DFT results

At the r2SCAN+rVV10 level, a chlorine interstitial defect in zinc blende cadmium(II) telluride shows a QTAIM charge of the Cl atom with the defect in the +1 charge state of -0.58 e and a QTAIM charge of the Cl atom with the defect in the -1 charge state of -0.73 e.